First-principles data

monoclinic HfV₂Te₄ (C2/m) by PBEsol (remark: not the ground state) => magnetization M 0.59 μB per atom
triclinic C₅H₃ClN₂O₂ (P1), pressure: 8 GPa by rVV10 => lowest optical-branch frequency at the BZ center (negative for an imaginary mode) 93.96 cm⁻¹
orthorhombic ZnGeN2 (Pna21), +1.5% uniaxial strain along [100] by optB88-vdW => calculated min. direct gap 1.880 eV [experiment: unstrained ZnGeN2 (orthorhombic, Pna21): band gap = 3.3 eV]
kyanite (Al₂SiO₅) (P1̄), uniaxial strain ∥ [010]: +3% by r2SCAN => electron effective mass m* 0.41 m_0